Computed values

orthorhombic Co6 Ta1 Ti2 (C222) was studied in revTPSS (remark: doubtful: it includes the strain energy of another functional's geometry), where its ΔEf equals -0.11 eV atom⁻¹.
Within r2SCAN, tetragonal Fe1 N1 O2 Sr1 (P4/mmm) (remark: doubtful: it includes the strain energy of another functional's geometry) is found to have a ΔEf of -1.39 eV atom⁻¹.